{"compound": "PtNi3Ge2Si2", "space_group": "Pm", "system": "-1.5% biaxial strain in the (001) plane", "method": "PET-OMat-S (machine-learned potential)", "average volume per atom [Å³ per atom]": 13.5}
{"compound": "rhombohedral NbTaK2O6", "space_group": "R3m, #160", "system": "(0001) biaxial strain, ε = +4.5%", "method": "PBE", "average volume per atom [Å³ per atom]": 14.2}
{"compound": "InGaSeTe", "space_group": "P-3m1", "system": "+1% biaxial strain in the (0001) plane", "method": "optB88-vdW", "average volume per atom [Å³ per atom]": 31.9}
{"compound": "rhombohedral Ga2NAs", "space_group": "R3m, #160", "method": "MACE-MPA-0 (machine-learned potential)", "average volume per atom [Å³ per atom]": 17.3}
{"compound": "tetragonal Zr2Ba3Te7", "space_group": "I4/mmm, #139", "method": "PBEsol", "average volume per atom [Å³ per atom]": 36.3}
{"compound": "SiGe", "space_group": "P3m1", "method": "GFN1-xTB (tight binding)", "average volume per atom [Å³ per atom]": 23.0}
{"compound": "CoBr2", "space_group": "P-3m1", "system": "spins alternating (10-10) planes", "method": "rev-vdW-DF2", "average volume per atom [Å³ per atom]": 23.3}
{"compound": "rhombohedral ZrAl2MgO6", "space_group": "R32, #155", "system": "at 3 GPa", "method": "PBE", "average volume per atom [Å³ per atom]": 9.5}
{"compound": "orthorhombic ZnFe4B4Si", "space_group": "Cmmm, #65", "system": "FM state", "method": "PBEsol", "average volume per atom [Å³ per atom]": 8.7}
{"compound": "rhombohedral Co3RuSi4", "space_group": "R3, #146", "method": "CHGNet 0.3.0 (machine-learned potential)", "average volume per atom [Å³ per atom]": 11.4}
{"compound": "PtNi3SiGe3", "space_group": "Pm", "system": "-1.6% uniaxial strain along [001]", "method": "PBEsol", "average volume per atom [Å³ per atom]": 13.6}
{"compound": "tetragonal PbLi2NAs", "space_group": "P4/mmm, #123", "method": "rSCAN", "average volume per atom [Å³ per atom]": 16.0}
{"compound": "orthorhombic Hg5S2Se2Te", "space_group": "Imm2, #44", "system": "Imm2 atomic arrangement with 29% mixed pairs", "method": "PBEsol", "average volume per atom [Å³ per atom]": 28.6}
{"compound": "Rh5Ni", "space_group": "P-6m2", "method": "PET-OMat-S (machine-learned potential)", "average volume per atom [Å³ per atom]": 13.7}
{"compound": "trigonal Zn2Cd4S5Te", "space_group": "P3m1, #156", "method": "PET-OMAD-S (machine-learned potential)", "average volume per atom [Å³ per atom]": 24.3}
{"compound": "trigonal W2S3Se", "space_group": "P3m1, #156", "method": "GFN1-xTB (tight binding)", "average volume per atom [Å³ per atom]": 17.4}